* Y2InGe2 (space group Cmmm): r²SCAN mean Bader basin volume (Y) 17.4 Å³, mean Bader basin volume (In) 33.9 Å³, mean Bader basin volume (Ge) 24.3 Å³
* ScHfZnIn (space group P4mm): r²SCAN (remark: metallic, and in good metals electrons carry most of the heat) electronic thermal conductivity by Wiedemann Franz at 300 K 14 W/(m K), bulk over shear modulus 2.20, longitudinal sound speed 4.22 km/s, transverse sound speed 2.25 km/s, mean sound speed 2.51 km/s, Debye temperature 276 K, minimum lattice thermal conductivity 0.66 W/(m K)
* monoclinic MnSn<sub>3</sub>Br<sub>6</sub>Cl<sub>2</sub> (space group C2/m, no. 12): HSE computed least direct gap 2.92 eV, computed band gap with spin-orbit coupling 2.62 eV
* Pr2Ir3Ge5 (space group Ibam): r²SCAN states at the Fermi level 0.35 per eV per atom
* Rb2SrOs2O7 (space group I4/mmm), 189Os Mössbauer spectrum: r²SCAN isomer shift against a source of ¹⁸⁹Ir (Os) 0.25 mm/s
* triclinic BaSrYWO<sub>6</sub> (space group P-1, no. 2): r²SCAN+U Neel temperature 11 K, mean field temperature 18 K, Curie Weiss temperature 10 K, magnon bandwidth 15 meV, fastest magnon speed 3.7 km/s, slowest magnon speed 0.53 km/s
* cubic manganese (space group Im-3m, no. 229): r²SCAN colour CIELAB (L*) 66, colour CIELAB (a*) -4, colour CIELAB (b*) 6, colour CIELAB (C*) 7
* Heusler SmCu2In: r²SCAN interband ε2 (3 eV) 13, interband ε2 (5 eV) 9.4
* monoclinic CuMo<sub>2</sub>O<sub>7</sub> (space group P2/c, no. 13): HSE computed least direct gap 3.58 eV
* monoclinic NbVCu (space group P2<sub>1</sub>/m, no. 11): r²SCAN mean Bader basin volume (Nb) 15.9 Å³, mean Bader basin volume (V) 13.0 Å³, mean Bader basin volume (Cu) 14.2 Å³
* monoclinic Ca<sub>2</sub>CoTiO<sub>6</sub> (space group P2<sub>1</sub>/c, no. 14): r²SCAN+U Neel temperature 4.1 K, mean field temperature 5.2 K, Curie Weiss temperature -5.9 K, magnon bandwidth 3.3 meV, fastest magnon speed 2.2 km/s, slowest magnon speed 1.2 km/s
* NaCl-type neptunium antimonide: r²SCAN+rVV10 reflectance (450 nm) 36 %, reflectance (550 nm) 38 %, reflectance (633 nm) 39 %, reflectance (650 nm) 39 %
* cubic PtRh<sub>2</sub>S<sub>4</sub> (space group Fd-3m, no. 227): r²SCAN states at Fermi level with spin-orbit coupling 0.48 per eV per atom, cohesive energy with spin-orbit coupling 4.43 eV/atom
* orthorhombic Pd<sub>6</sub>In<sub>5</sub>Sn (space group Cmmm, no. 65): r²SCAN absorption of a small sphere in water (400 to 700 nm) 26 μm²/μm³, absorption of a small sphere in water (700 to 1350 nm) 4.9 μm²/μm³
* trigonal LaMg<sub>5</sub>P<sub>4</sub> (space group P-3m1, no. 164): r²SCAN mean Bader charge (La) 1.51 e, mean Bader charge (Mg) 1.62 e, mean Bader charge (P) -2.40 e
* tetragonal Cs<sub>2</sub>MgF<sub>4</sub> (space group I4/mmm, no. 139): r²SCAN nearest neighbours (Mg–F) 1.97 Å, nearest neighbours (Cs–F) 2.97 Å